[r2SCAN+rVV10] tBuCOOH adsorbed on hydroxylated monoclinic ZrO2(-111), with 4.5 bridging OH per nm², coverage 0.75 per nm², reacted: split into C5H9O2 (on Zr) and H (on O), 1 O-H bond opened (remark: not checked against measurements; other products may be lower): reactive adsorption energy relative to the gas-phase molecule (negative = exothermic) = -1.91 eV
[HSE06 on r2SCAN geometries] low-density non-crystalline InGaZnO4 (mass density 4.75 g/cm³), O atom (neighbours Ga at 1.83 Å (which has 4 O), Zn at 2.03 Å (4 O), In at 2.08 Å (4 O); 2.61 Å from the defect) at interstitial H (charge -1; as H on metal; nearest metals Zn at 1.7 Å, In at 2.1 Å, Zn at 2.9 Å, In at 2.9 Å and Ga at 3.3 Å) (remark: such values missed their lab check; a learned potential made the glass; usually not the lowest form at this charge): NQCC C_Q for ¹⁷O = 5.43 MHz, EFG tensor asymmetry = 0.37
[DFT-PBEsol] β-Si3N4(0001) functionalized with NH2 at 6.0/nm² and NH at 6.0/nm², band of the rock of CH3 bonded to N (mixed with the antisymmetric deformation of CH3 bonded to N; the highest in wavenumber of 4 such; one mode per cell) at the reacting site after the step N-H* + SiMe3(NMe2) → N-SiMe2(NMe2)* + CH4, supercell cross-section 1.5 nm² (remark: such values missed their lab check in r2SCAN+rVV10; the product may have lower forms): harm. freq. = 1250 cm^-1
[r2SCAN+rVV10] Ruddlesden-Popper Sr4Ti3O10 with 1 Sn for Ti in 2 formula units, stress-free, space group C2/m, the ideal Ruddlesden-Popper cell's axes a ≤ b (remark: this method missed its lab check): wavenumber of the soft transverse optical phonon polarised along a = 105 cm^-1, soft-mode frequency along the b axis = 111 cm^-1, soft TO mode frequency for E ∥ c = 141 cm^-1, a-axis soft-mode contribution normalized to the a-axis ionic dielectric constant = 0.18, soft-mode share of the b-axis lattice permittivity = 0.17, relative contribution of the soft mode to the lattice dielectric constant along c = 0.23
[harmonic transition-state theory on optB88-vdW//rev-vdW-DF2] reaction of adsorbed Al(C2H5)2 with adsorbed TiI4 to give adsorbed Al(C2H5)2I and adsorbed TiI3 on Al-terminated γ-TiAl(110) (remark: the same calculation in rev-vdW-DF2 missed its lab check on barriers; the saddle has no imaginary mode on a rigid slab; the program warned about an electronic state; close to its periodic image, so may depend on the cell's size; a reactant or product has no intact minimum): log10(k_rev/s⁻¹) at 300 °C, per site at unit coverages = 12.6
[PBE0-D3(BJ)//ωB97X-D3(BJ)] gas-phase dissociative ionization e⁻ + Te(NMe2)(OH) → Te(OH)⁺ + NMe2 + 2 e⁻ (remark: not checked against measurements): reaction threshold energy from thermochemistry at 0 K = 10.48 eV
[ωB97X-D3(BJ)] gaseous SeOF4⁻, doublet, anion of: tetrafluorooxoselenium: ZPVE = 0.303 eV, lowest vibrational frequency in the harmonic approximation = 146 cm^-1, highest vibrational frequency in the harmonic approximation = 1029 cm^-1
[optB88-vdW//r2SCAN+rVV10] pristine (100) surface of TiN, reaction MoCp2H2 → MoH2(C5H5)* + C5H5* (MoCp2H2 = bis(cyclopentadienyl)dihydridomolybdenum) at a full inhibitor layer of acetylacetone (enol) (bound by Hacac → C5H7O2* + ½ H2; 3.4 per nm²), simulation cell cross-section 1.78 nm² (remark: not checked against measurements; a structure isn't fully relaxed; from a constrained structure, not a true saddle): apparent activation energy relative to the separated reactants = 4.65 eV, reaction barrier from the adsorbed state = 5.36 eV, ΔETS, inhibited minus uninhibited surface, each at its best site = 6.60 eV
[DFT-PBEsol] hexagonal GaN (layered, sheets fixed flat) with an average Sc cation-site occupancy of 50% and the dopants in successively filled adjacent layers perpendicular to c, no external stress, supercell composition Ga24Sc24N48: a = 3.575 Å, c-axis length = 4.353 Å
[PBE0-D3(BJ)/SMD//B3LYP-D4] the aqueous cleavage of the Si-Si bond of SiH(SiH3)2-SiH3 (a cluster model of silicon) by HF, 3 further explicit waters, etchant at 1 mol/L, direct path with no adduct (remark: this method missed its lab check): free energy of the pre-reaction complex with respect to the isolated reactants at 25 °C = 31.0 kJ/mol, relative free energy of the TS (Si-F formation, Si-Si cleavage and 3 H transfers, separated reactants = 0, 25 °C) = 125.9 kJ/mol, ΔG(separated reactants → product complex) at 25 °C = -7.0 kJ/mol
[r2SCAN on r2SCAN+rVV10 geometries] clean NiSi(010) surface (indexed in Pnma with b as the shortest axis), surface Si atom (bonded to 4 Ni and Si, and to F of the adsorbate; 0.1 Å above the adsorbate-free surface's top heavy atom; one of 2 alike) beside reacted MoF6 (split into F4Mo (on Ni and Si) and 2 × F (on Si)), θ = 0.89 nm⁻² (remark: the thin slab distorts; the surface is metastable, as it has a lower form; other products may be lower): Q_Bader of Si (ground state) = 1.10 e, Si Bader charge (core-hole state, incl. hole charge) = 0.46 e, spread of initial-state Si 2p3/2 binding-energy shifts over like sites (maximum minus minimum) = 0.09 eV
[ωB97M-V//ωB97X-D3(BJ)] gas-phase formation of SiH2ClI and HI from SiH2I2 and HCl by protonolysis: enthalpy change of the reaction at 298 K = -15.5 kJ/mol, reaction Gibbs energy ΔrG at 100 °C and 1 bar = -18.4 kJ/mol, reaction Gibbs energy ΔrG at 200 °C and 1 bar = -19.3 kJ/mol, reaction Gibbs energy ΔrG at 300 °C and 1 bar = -20.2 kJ/mol, reaction Gibbs energy ΔrG at 400 °C and 1 bar = -21.1 kJ/mol